Computed values

ordered Hg<sub>0.375</sub>Zn<sub>0.625</sub>S<sub>0.75</sub>Se<sub>0.25</sub> (space group P3m1, trigonal), Va<sub>Se</sub><sup>0</sup> center (site 1 of 2), 48-site supercell, all Δμ = 0 relative to the elemental phases
functional: r2SCAN+rVV10
defect formation enthalpy ΔH<sub>f</sub>: 0.58 eV